We ran PET-OMat-S (machine-learned potential) on Ca$_{2}$RuRhGe$_{2}$ [P$\bar{4}$m2] and found that its enthalpy of formation is -0.7 eV atom⁻¹. When YScGa [P4/nmm] is calculated with DFT-PBEsol, the enthalpy of formation is -0.5 eV atom⁻¹. When Zr$_{4}$Cr [R$\bar{3}$m] is calculated with DFT (LDA) (remark: doubtful: it includes the strain energy of another functional's geometry), the enthalpy of formation is 0.2 eV atom⁻¹. We ran DFT-PBEsol on ordered GaAlSb$_{1.5}$P$_{3.5}$ [Imm2] and found that its enthalpy of formation is 0.0 eV atom⁻¹. We ran MACE-MPA-0 (machine-learned potential) on YScTe [P4/nmm] and found that its enthalpy of formation is -0.9 eV atom⁻¹. We ran DFT-r2SCAN on Ba$_{4}$AuZn [P4/mmm] and found that its enthalpy of formation is -0.3 eV atom⁻¹. We ran DFT-r2SCAN on Zr$_{6}$ScGa$_{2}$P$_{3}$ [C2/m] and found that its enthalpy of formation is -0.8 eV atom⁻¹. When Zr$_{3}$S$_{3}$Se$_{2}$Te [P3m1] is calculated with DFT (LDA), the enthalpy of formation is -1.5 eV atom⁻¹. We ran DFT (LDA) on ZrPd$_{6}$Pt$_{2}$ [Immm] (remark: doubtful: it includes the strain energy of another functional's geometry) and found that its enthalpy of formation is -0.5 eV atom⁻¹. We ran PET-MAD-S 1.6 (machine-learned potential) on mercuric hexafluorosilicate [R$\bar{3}$] and found that its enthalpy of formation is -2.8 eV atom⁻¹. When Ba2CuPdSn6 [Amm2] is calculated with optB88-vdW (remark: doubtful: it includes the strain energy of another functional's geometry), the enthalpy of formation is -0.6 eV atom⁻¹. We ran MACE-MPA-0 (machine-learned potential) on HfNi$_{4}$Cu [F$\bar{4}$3m] and found that its enthalpy of formation is -0.4 eV atom⁻¹.